compound & symmetry & system & theory & longitudinal (P-wave) modulus fed into AMSET [GPa] \\
\hline
Ca1 Li4 S2 Se1 & No. 166 & temperature: 300, bands: hse06, carriers: holes, doping: 19 & strained cells' stresses (r²SCAN) & 91 \\
Br2 Pd1 Pt1 S1 & No. 8 & temperature: 300, bands: hse06, carriers: electrons, doping: 19 & strained cells' stresses (r²SCAN+rVV10) & 52 \\
KAg2Cl3 (potassium silver chloride) & No. 71 & - & strained cells' stresses (r²SCAN+rVV10) & 42 \\
ErTeI & Pmmn & temperature: 300, carriers: holes, doping: 19 & strained cells' stresses (PBEsol) & 30 \\